Calculated properties

Task: estimate the HSE06 with spin-orbit coupling result for Ruddlesden-Popper O₄Sr₂Ti.
Answer: topological bandgap Eg,topo (HSE06) 0.00 eV